First-principles data

Ba2SrIrO6 in Fm-3m was studied in PBE (remark: not the ground state), where its magnetic moment per atom equals 0.27 μB per atom.

Within r2SCAN, manganese monoarsenide (MnAs) in P63/mmc (on the lattice of MnSb) is found to have a magnetic moment per atom of 2.00 μB per atom. In the lab, unstrained MnAs (phase not stated) shows a saturation moment per atom of 1.7 μB (low-temperature saturation value).

Within rev-vdW-DF2, Sr2TiRuO6 in I4/m (+2.4% biaxial strain in the (001) plane, other dimensions held) is found to have a magnetic moment per atom of 0.20 μB per atom.

Within LDA, L11 NiCu (-1.2% biaxial strain in the (0001) plane) (remark: doubtful) is found to have a magnetic moment per atom of 0.00 μB per atom.

Within LDA, Co1 Fe1 in Cmmm is found to have a magnetic moment per atom of 2.23 μB per atom. When Co1 Fe1 (CsCl type (B2), Pm-3m) is measured, the saturation moment per atom is 2.35 μB (atomically ordered).

Co1 Fe2 Ni1 in Pmmm (+3% biaxial strain in the (100) plane, other dimensions held) was studied in PBEsol, where its magnetic moment per atom equals 1.84 μB per atom.

Within LDA, Ca1 O6 Ru2 Sr1 in P4/mmm (at 8 GPa) (remark: doubtful) is found to have a magnetic moment per atom of 0.13 μB per atom.

Within RPBE, Co1 Cu2 Ti1 in Pmmm is found to have a magnetic moment per atom of 0.11 μB per atom.

Within PBE, Al1 Co2 Mo1 in Fm-3m (-3% uniaxial strain along [001]) is found to have a magnetic moment per atom of 0.65 μB per atom.

Al2 Co1 Cu1 in P4/mmm (at 2 GPa) was studied in r2SCAN, where its magnetic moment per atom equals 0.16 μB per atom.

Within r2SCAN, Sr2FeB6O12 in P-1 is found to have a magnetic moment per atom of 0.19 μB per atom.

manganese(II) titanate-II (-0.75% biaxial strain in the (0001) plane) was studied in r2SCAN, where its magnetic moment per atom equals 0.00 μB per atom.